DFT results

The (010) facet of C6H4Cl2CuN2S (P21/m, No. 11) (terminated by Cl over Cu, from the bulk band edges) was studied in r2SCAN+rVV10, where its IP equals 6.84 eV.